First-principles data

According to LDA, In4GaAsSb4 in Imm2 has a volume of 31.5 Å^3/atom.

According to TASK, C26H18Se2 in P-1 has a calculated band gap of 2.31 eV.